Calculated properties

Formula  Case  Method  Remark  Result
ZnO(10-10) (wurtzite), fluorinated, 11.9 F per square nanometre  F atom (in F6W; bonded to W, and to Zn of the surface; one of 3 alike) of reacted WF6 (split into F5W (on O and Zn) and F (on Zn)), at a coverage of 0.75/nm²  HSE06 ΔSCF on r²SCAN+rVV10 geometries  not checked against measurements; the surface is metastable, as it has a lower form; other products may be lower  core-level F 1s binding-energy shift (relative to F bonded to W in gaseous WF6) -1.23 eV
epitaxial Al0.25Ga0.75As constrained to the in-plane lattice of its GaAs(001) substrate  As atom (bonded to 3 Ga at 2.43 to 2.44 Å and 1 Al at 2.44 Å; 2.8 Å from the defect's centre; 5.0 Å into the Al0.25Ga0.75As from the interface) at interstitial H (charge -1; 4.8 Å into the Al0.25Ga0.75As from the interface) in a stack  PBEsol ΔSCF on HSE06 geometries  atoms' shifts narrowly missed their lab check; one small model of the interface; the alloy is an ordered stand-in; includes this model's interface dipole  core-level As 3d binding-energy shift (relative to the mean line inside the GaAs without the defect) -0.41 eV; initial-state part of the As 3d shift (relative to the mean line inside the GaAs without the defect) -0.46 eV; final-state (screening) part of the As 3d shift (relative to the mean line inside the GaAs without the defect) 0.05 eV
amorphous In-Ga-O with In:Ga = 3:1  random atom, defects: none  r²SCAN ΔSCF  not checked against measurements; a learned potential made the glass  core-level O 1s binding-energy shift (relative to its element's mean in the defect-free film, mean over 64 sites) 0.11 eV; core-level O 1s binding-energy shift (relative to its element's mean in the defect-free film, lowest of 64 sites) -0.73 eV; core-level O 1s binding-energy shift (relative to its element's mean in the defect-free film, highest of 64 sites) 1.00 eV; scatter (1σ) of the core-level O 1s binding-energy shift (over 64 sites) 0.37 eV; core-level O 1s binding-energy shift (relative to its element's mean in the defect-free film, mean over the 12 sites where it's bonded to 2 In and 1 Ga) 0.16 eV; core-level O 1s binding-energy shift (relative to its element's mean in the defect-free film, mean over the 6 sites where it's bonded to 2 In and 2 Ga) 0.33 eV
amorphous In-Ga-O with In:Ga = 1:5  Ga atom (with a share of the trapped electrons; neighbours O at 1.79, 1.91 and 2.03 Å; nearest metal Ga at 2.43 Å; 1.8 Å from the defect) at an O vacancy (charge 0; the missing O was bonded to 1 In and 2 Ga; nearest metals Ga at 1.3 Å, Ga at 1.8 Å, In at 2.4 Å, Ga at 3.3 Å and Ga at 3.6 Å)  DFT-r2SCAN  a learned potential made the glass  gain of s electrons in the atom's sphere (relative to the same atom without the defect) 0.11
clean NiSi(010) surface (indexed in Pnma with b as the shortest axis)  surface Si atom (bonded to 4 Ni and Si, and to Si of the adsorbate; 0.1 Å above the adsorbate-free surface's top heavy atom) beside intact adsorbed SiI4, at a coverage of 0.89/nm²  RPBE ΔSCF on r²SCAN+rVV10 geometries  its lab check passed, but had no case like this; the thin slab distorts; the surface is metastable, as it has a lower form; partly dissociated, with a bond stretched by over 18%; at best metastable, as a reacted form is lower  core-level Si 2p3/2 binding energy (from the Fermi level, calibrated to one measured line) 99.45 eV; core-level Si 2p3/2 binding-energy shift (relative to the substrate's own line) -0.23 eV
Ge_Cu substitutional defect in amorphous Cu50Zr50  site-averaged  RPBE on r²SCAN geometries  not checked against measurements; a learned potential made the glass; only 2 sites gave a value; sites were chosen for an easy hop of the host's atom  binding energy to a neighbouring Cu vacancy (positive if they attract) 0.04 eV
Ge-I  magnesium on a lattice site (MgGe), at the measured lattice, charge -1, spin 1/2, about Cs symmetry, nucleus: Ge with 4 Ge at 2.44 to 2.46 Å, 6.32 Å from the atom with the most spin, mean of 2 alike  DD-PBE0 on HSE06 geometries  not fully relaxed; probably depends on the cell's size; sensitive to the k-mesh; the isotropic part lacks core polarization  isotropic ⁷³Ge hyperfine coupling a -0.69 MHz; axial ⁷³Ge hyperfine coupling b (A∥ = a + 2b) -1.34 MHz
F diffusion along the coincidence interface of Rh(111) with two sheets of graphene  13 surface cells on 16 of graphene, rotated 13.9°, with graphene strained by -1.6% and -1.6%  r²SCAN+rVV10  the same calculation in r2SCAN missed its lab check; an idealized interface  migration barrier of the interstitial F (along [-101]) 0.42 eV; migration barrier of the interstitial F (along [1-21]) 0.42 eV
a bilayer of PtSSe (S-Pt-Se from the bottom) on SnS2 in AbC BcA stacking  sites lettered from the bottom, anions in capitals, strained to a common lattice  optB86b-vdW  not checked against measurements  valence band maximum relative to the vacuum above -5.546 eV; conduction band minimum relative to the vacuum above -4.699 eV
F on O's site in amorphous In-Ga-Zn oxide (In:Ga:Zn = 2:1:3)  mean over sites  HISS  a learned potential made the glass; not checked against measurements; a lower hop is often missed; one hop doesn't show how mobile it is  lowest single-hop barrier (charge +1, F moves to another place) 1.84 eV
c-Si  defect pair of gold on a lattice site and fluorine in an interstitial position (Au_Si–F_i), most stable configuration of each charge state  DD-r²SCAN  the spin is unsure  transition level above valence band (0/-1) 0.86 eV; pressure coefficient of the transition level's height above the valence band (0/-1) -3 meV/GPa; pressure coefficient of the transition level's depth below the conduction band (0/-1) -14 meV/GPa
adsorbate-free Mo (110) facet  O atom (in C11H10Co2O5; bonded to C, and to 2 Mo of the surface) of the adsorbed product of the step CCTBA → CO* + C11H10Co2O5* (CCTBA dissociates at its Co-C bond), at a coverage of 0.89/nm²  RPBE ΔSCF on r²SCAN+rVV10 geometries  its lab check passed, but had no case like this; the product may have lower forms  core-level O 1s binding energy (from the Fermi level, calibrated to one measured line) 531.32 eV
decomposition of surface-bound SiBrN(CH3)2 to surface-bound SiN(CH3)2 and Br on Si-terminated ZrSi2(021) (c < a < b)  -  rev-vdW-DF2  this method missed its lab check; the barrier may be too low, as DFT didn't follow the whole path  activation barrier from the adsorbed reactant 0.12 eV
reaction Ru(CH2CHCHCH2)(PhEt)(g) + 4 HCHO(g) → Ru(s) + 6 C2H2(g) + 4 CO(g) + 6 H2(g)  PhEt: ethylbenzene  r²SCAN+rVV10//rev-vdW-DF2  this method missed its lab check, putting depositions too far uphill  electronic reaction energy 16.69 eV; reaction free energy with each gas at 1 bar (200 °C) 7.37 eV; reaction free energy with each gas at 1 bar (300 °C) 5.77 eV; reaction free energy with each gas at 1 bar (400 °C) 4.15 eV
t-ZrO2 (112) slab in vacuum (P42/nmc, 10 cation layers)  Miller indices referred to a 3.6 × 3.6 × 5.2 Å cell, clean surface  LDA on r²SCAN+rVV10 geometries  not checked against measurements; it may have no barrier to the lower form; only metastable  surface energy (mean of both faces) 1.83 J/m2; energy relative to the bulk monoclinic (P21/c) phase 477.9 meV per cation; magnitude of the difference between its faces' vacuum levels 0.00 eV
reaction Al(C2H5)(acac)* → Al(acac)* + C2H5* on Al-terminated Ni2Al3(10-11)  acac: acetylacetonate  optB88-vdW//rev-vdW-DF2  the same calculation in rev-vdW-DF2 missed its lab check; the saddle has no imaginary mode on a rigid slab  activation barrier from the adsorbed reactant 0.87 eV